Calculated properties

crystal; space group; system; method; V/N [Å³ per atom]
tetragonal ordered Ge0.25Si0.75; P-4m2; -; GFN1-xTB (tight binding); 23
monoclinic Zr3S2Se2Te2; C2/m; -; r2SCAN+D3(BJ); 27
cubic LiTaIrAl; F-43m; (001)-plane biaxial strain: +1.5%; r2SCAN+D3(BJ); 14
orthorhombic PtNiGe2; Pmc2_1; -; DFT-HSE06; 15
tetragonal BeGeAs2; I-42d; -; DFT-r2SCAN; 20
SnSiC2; Cm; -; DFT-PBEsol; 13
hexagonal PdInO2; P6_3/mmc; -; DFT-PBEsol; 14
RuSi; P4/nmm; -; DFT-PBEsol; 13